DFT results

## solid C10H30O3Si7 (SMILES C[Si]12O[Si]3(C)[Si](C)(C)[Si](C)(O1)[Si](C)(C)[Si](C)(O2)[Si]3(C)C), molecular crystal, space group C2/m, 2 formula units per primitive cell
r2SCAN-D4//rev-vdW-DF2 results
remark: the same calculation in rev-vdW-DF2 missed its lab check on differences between like compounds
static-lattice sublimation energy: 103.4 kJ mol⁻¹
ΔH$_{sub}$(298 K) estimated as ΔE$_{static}$ − 2RT: 98.5 kJ mol⁻¹
DFT-D4 dispersion term in the electronic sublimation energy: 78.7 kJ mol⁻¹

## amorphous Al2O3 between W(110) electrodes, Al atom (bonded to 5 O at 1.79 to 1.99 Å; 3.9 Å into the amorphous Al2O3 from the electrode's outer plane) in a stack
PBEsol ΔSCF on r2SCAN geometries results
remark: atoms' shifts narrowly missed their lab check; one small model of the interface; the stack has a lower, rebuilt form; the shift's zero is unsure by a few tenths of an eV; the frozen core made Al's shifts 12% off in test molecules
core-level shift (CLS) of Al 2p from its mean binding energy in amorphous Al$_2$O$_3$ between 3 and 5.5 Å from the metal: -0.30 eV
initial-state term of ΔE$_B$(Al 2p) relative to the mean E$_B$ at 3–5.5 Å from the metal in the a-Al$_2$O$_3$: -0.36 eV
screening contribution to the Al 2p binding energy shift relative to the average at 3–5.5 Å from the metal in amorphous Al$_2$O$_3$: 0.06 eV